Calculated properties

zinc-blende GaP (F-43m), Cu on Ga's site, charge 0, spin 1, about C3v symmetry, nucleus: Ga with 4 P at 2.34 to 2.37 Å, 3.9 Å from the atom with the most spin, mean of 3 alike by r²SCAN on HSE06 geometries (remark: sensitive to the k-mesh; rough, as it's sensitive to the k-mesh; the isotropic part lacks core polarization; in a test radical the isotropic part was over 25% off the all-electron value) → isotropic hyperfine parameter a(⁶⁹Ga) -16.8 MHz, b(⁶⁹Ga) (axial hf term, A∥ = a + 2b) -0.59 MHz
sapphire (aluminum oxide), copper in an interstitial position neighboring gallium substituting for aluminum, charge +3, spin 1, about C1 symmetry, nucleus: Ga with 6 O at 1.85 to 2.20 Å, part of the defect, 3.78 Å from the atom with the most spin by PBEsol on HSE06 geometries (remark: the isotropic part lacks core polarization) → isotropic hyperfine parameter a(⁶⁹Ga) 0.03 MHz, b(⁶⁹Ga) (axial hf term, A∥ = a + 2b) 0.95 MHz
wurtzite GaN (P63mc), Li on Ga's site next to interstitial H, charge 0, spin 1/2, about Cs symmetry, nucleus: Ga with 4 N at 1.92 to 1.94 Å, 1.94 Å from the atom with the most spin, mean of 2 alike by HSE06 hybrid DFT (remark: the isotropic part lacks core polarization) → isotropic hyperfine parameter a(⁶⁹Ga) -103 MHz, b(⁶⁹Ga) (axial hf term, A∥ = a + 2b) 1.11 MHz
β-Ga2O3 (C2/m), Zn on Ga's site next to interstitial Li, charge +1, spin 1/2, on the Ga site with 4 O at a mean 1.84 Å, about C1 symmetry, nucleus: Ga with 4 O at 1.81 to 1.90 Å, 1.9 Å from the atom with the most spin by DD-PBE0 on HSE06 geometries (remark: the isotropic part lacks core polarization) → isotropic hyperfine parameter a(⁶⁹Ga) -59.1 MHz, b(⁶⁹Ga) (axial hf term, A∥ = a + 2b) -0.89 MHz
zinc blende gallium arsenide (F-43m, #216), gallium-on-arsenic antisite neighboring carbon substituting for arsenic, charge 0, spin 1/2, about Cs symmetry, nucleus: Ga with 3 Ga at 2.38 to 2.52 Å, part of the defect and with the most spin by DD-PBE0 on HSE06 geometries (remark: probably depends on the cell's size; the isotropic part lacks core polarization) → isotropic hyperfine parameter a(⁶⁹Ga) -77.0 MHz, b(⁶⁹Ga) (axial hf term, A∥ = a + 2b) 72.7 MHz
InGaZnO4 (IGZO) (P2/m, #10), iridium substituting for gallium, Ga and Zn ordered in rows, charge 0, spin 1, about Cs symmetry, nucleus: Ga with 5 O at 1.86 to 2.21 Å, 3.39 Å from the atom with the most spin, mean of 2 alike by DD-PBE0 on HSE06 geometries (remark: the isotropic part lacks core polarization) → isotropic hyperfine parameter a(⁶⁹Ga) 49.4 MHz, b(⁶⁹Ga) (axial hf term, A∥ = a + 2b) 2.52 MHz
rutile tin dioxide (P42/mnm, #136), gallium substituting for tin neighboring gallium substituting for tin, charge -1, spin 1/2, about Cs symmetry, nucleus: Ga with 6 O at 1.94 to 2.17 Å, part of the defect, 2.17 Å from the atom with the most spin by PBEsol on HSE06 geometries (remark: the isotropic part lacks core polarization) → isotropic hyperfine parameter a(⁶⁹Ga) -46.0 MHz, b(⁶⁹Ga) (axial hf term, A∥ = a + 2b) -0.63 MHz
MgO (magnesium oxide) (Fm-3m, #225), gallium substituting for magnesium neighboring boron substituting for magnesium, charge +1, spin 1/2, about Cs symmetry, nucleus: Ga with 6 O at 1.96 to 2.13 Å, part of the defect, 3.47 Å from the atom with the most spin by r²SCAN on HSE06 geometries (remark: this charge is never the stable one; the isotropic part lacks core polarization; in a test radical the isotropic part was over 25% off the all-electron value) → isotropic hyperfine parameter a(⁶⁹Ga) 17.6 MHz, b(⁶⁹Ga) (axial hf term, A∥ = a + 2b) 0.22 MHz